Crystal	Symmetry	Theory	Enthalpy of formation [eV/atom]
NiCu2In6	P-3m1	r²SCAN	-0.12
orthorhombic SnGe<sub>2</sub>	Imm2	r²SCAN	0.04
hexagonal ZnPdZr	P6<sub>3</sub>/mmc	r²SCAN	-0.60
hexagonal Pd<sub>2</sub>K	P6<sub>3</sub>/mmc	r²SCAN	-0.01
trigonal lithium thiogallate	P3m1	r²SCAN	-1.03
tetragonal Ga<sub>3</sub>Pt<sub>4</sub>I	P4/mmm	r2SCAN+rVV10	-0.30
tetragonal ZnNd<sub>2</sub>O<sub>4</sub>	P4<sub>2</sub>/ncm	r²SCAN	-2.99
monoclinic HgSe<sub>6</sub>S<sub>2</sub>	C2	r2SCAN+rVV10	0.06
tetragonal RuNiHf<sub>2</sub>Sb<sub>2</sub>	I-42d	r²SCAN	-0.77
Pt3AlGeSi	P21/c	r²SCAN	-0.76
Cs2Cu6P5	I4/mmm	r²SCAN	-0.21
orthorhombic TaTi<sub>3</sub>O<sub>3</sub>N	Amm2	r²SCAN	-2.43